Calculated properties

When Cs₂MgBr₂Cl₂ (space group I4/mmm, #139) is calculated with LDA, the conduction-band effective mass is 0.36 m₀.

We ran PBEsol on NbFe4Rh (space group F-43m) and found that its unit-cell edge length a is 6.624 Å.

We ran SOGGA on the (101̄0) facet of Ti-V compound TiV₂ (space group P6₃/mmc, #194) (film 8.7 angstroms in thickness) and found that its electronic density of states near the Fermi level (within about 0.2 eV) is 1.559 states/eV per atom.

We ran HSE06 on a neutral vacant tellurium site (4-fold site) in V₄AgTe₈ (vanadium silver telluride) (space group I4̄m2, #119) (supercell of 26 atoms) and found that its electronic density of states near the Fermi level (within about 0.4 eV) is 0.230 states/eV per atom, its spin polarisation of the electronic states near the Fermi level is -1.08 %, its total magnetic moment per cell is 13.99 μ_B and its largest single-site spin moment (m_max) is 2.113 μ_B.

We ran PBEsol+DMFT on antiperovskite Co₃InN and found that its maximum PM-phase persistent d-shell moment is 0.556 μ_B and its largest instantaneous d-shell magnetic moment is 1.496 μ_B.

We ran GW (G₀W₀@r²SCAN) on a hafnium-on-mercury substitution in wurtz-stannite Cu₂HgSiS₄ (1 out of 4) and found that its calculated width of the largest electronic gap close to E_F is 1.032 eV and its calculated electronic gap between occupied and empty levels is 1.032 eV.

We ran HSE06 on the (101̄0) facet of Ta-Ag-Al compound Ta₂AgAl₃ (space group P6₃/mmc, #194) (film 9.0 angstroms in thickness) and found that its electronic density of states near the Fermi level (within about 0.2 eV) is 0.314 states/eV per atom.

We ran SCAN+rVV10 on a neutral vacant cadmium site (site 3 of 4) in PbCd₇S₈ (lead cadmium sulfide) (space group Amm2, #38) (supercell of 32 atoms) (remark: doubtful) and found that its total magnetic moment per cell is 0.117 μ_B and its largest single-site spin moment (m_max) is 0.018 μ_B.

When Au substituting for Pt (site 2 of 4) in Hf2Pt9Zn (space group P4/mmm) (1 in 18) is calculated with r2SCAN, the electronic density of states near the Fermi level (within about 0.4 eV) is 0.421 states/eV per atom.

When the (101̄1) facet of Rh-Pt compound RhPt₄ (space group R3̄m, #166) (film 9.5 angstroms in thickness) is calculated with PBEsol, the specific surface energy is 2.27 J m⁻².

We ran r2SCAN on neutral interstitial aluminum in Ba-Zn-Al compound Ba₄ZnAl (space group P4/mmm, #123) (supercell of 24 atoms) and found that its maximum atomic displacement in the host lattice is 2.600 Å.

When a 2D form of VSe₂ (vanadium selenide) (space group P6̄m2, #187) (1L nanosheet) is calculated with rVV10, the ionization potential (IP) is 5.69 eV.

When a nickel-on-lithium substitution (site 2 of 2) in Cs₂Li₃GaO₄ (cesium lithium gallium oxide) (space group Ibam, #72) (1 out of 12) is calculated with r2SCAN, the total magnetic moment per cell is 1 μ_B and the largest single-site spin moment (m_max) is 0.940 μ_B.

When CoAg3Ti2Al2 (space group C222) is calculated with WC, the electronic density of states near the Fermi level (within about 0.4 eV) is 0.666 states/eV per atom.

When the (112̄0) facet of CdBiSb (cadmium bismuth antimonide) (space group P3m1, #156) (film 12.8 angstroms in thickness) is calculated with MS-PBEl, the work function is 4.18 eV.

When a neutral Cu vacancy in YCu4Ga8 (space group C2/m) (26-atom cell) is calculated with PBEsol, the electronic density of states near the Fermi level (within about 0.4 eV) is 0.301 states/eV per atom.

When a neutral vacant oxygen site (4-fold site) in CaMgTi₂O₆ (calcium magnesium titanium oxide) (space group R3, #146) (40-atom cell, chemical potentials of the pure elements) is calculated with HSE06, the formation energy E_f is 5.80 eV.

We ran PBEsol on Sb substituting for Si in Gd2Si2O7 (space group C2/m) (1 in 6) and found that its total magnetic moment per cell is 43 μ_B and its largest single-site spin moment (m_max) is 6.869 μ_B.

We ran PET-OMAD-S (machine-learned potential) on a neutral vacant titanium site in BaTiRhP₂ (barium titanium rhodium phosphide) (space group I4̄m2, #119) (25-atom cell, chemical potentials of the pure elements) and found that its formation energy E_f is 2.54 eV.

When a neutral vacant sulfur site (next to 1 Pb and 2 Sn) in PbSnSSe (space group Pm, #6) (32-atom cell, chemical potentials of the pure elements) is calculated with PET-OMat-S (machine-learned potential) (remark: doubtful: it includes the strain energy of another functional's geometry), the formation energy E_f is 1.95 eV.

When a scandium-on-titanium substitution in L12 TiPd₃ (x_Sc = 25%) is calculated with PBEsol (remark: doubtful: the average over energy may be far from the value at the Fermi level itself, and can even change the other way), the electronic density of states near the Fermi level (within about 0.4 eV) is 0.304 states/eV per atom.

We ran r2SCAN on the (112̄0) facet of Co-Al compound Co₃Al₄ (space group R3m, #160) (film 5.4 angstroms in thickness) (remark: doubtful) and found that its specific surface energy is 1.52 J m⁻².

When the (001) surface of ZnAs2 (space group P21/c) (7.8 Å film) is calculated with r2SCAN, the ionization potential (IP) is 4.86 eV.

When BaCuSO (space group Pmmm, #47) is calculated with SevenNet-0 (machine-learned potential), the mean atomic volume is 20.0 Å³/atom.

We ran MACE-MPA-0 (machine-learned potential) on a neutral yttrium-on-hafnium antisite in Y₂HfN₃ (yttrium hafnium nitride) (space group P3̄m1, #164) (24-atom cell, chemical potentials of the pure elements) and found that its formation energy E_f is 0.10 eV.

When a neutral vacant tin site (site 5 of 6) in Sn₃Ge₃Si (space group Cm, #8) (supercell of 42 atoms) is calculated with rev-vdW-DF2, the electronic density of states near the Fermi level (within about 0.4 eV) is 0.208 states/eV per atom.

When the (001) facet of LiFeSi₂O₆ pyroxene (space group C2/c, #15) (film 9.9 angstroms in thickness) is calculated with r²SCAN+rVV10 (remark: not the ground state), the electron affinity χ is 6.16 eV.

We ran PBEsol on a neutral vacant lithium site in Rb₂LiAlH₆ (rubidium lithium aluminum hydride) (space group P3̄m1, #164) (60-atom cell, chemical potentials of the pure elements) and found that its formation energy E_f is 2.78 eV.

We ran r2SCAN on Ni3Fe2Pt (space group P1) and found that its electronic density of states near the Fermi level (within about 0.4 eV) is 0.755 states/eV per atom, its spin polarisation of the electronic states near the Fermi level is -61.73 % and its largest single-site spin moment (m_max) is 3.090 μ_B.

We ran LDA on Pb substituting for Ca in CaWO4 (space group I41/a) (25% Pb) and found that its calculated width of the largest electronic gap close to E_F is 3.724 eV and its calculated electronic gap between occupied and empty levels is 3.724 eV.

We ran HSE03 on the (110) surface of BaZrF6 (space group Cmme) (15.8 Å film) and found that its calculated minimum direct band gap is 8.231 eV.

When Ni₅AsSe₂ (space group Fmmm, #69) is calculated with rev-vdW-DF2, the mean atomic volume is 14.6 Å³/atom.